At the revPBE level, a (10-10) slab of lonsdaleite (carbon) [P63/mmc] (17.4 Å film, hydrogen-capped) shows an EA of 0.88 eV.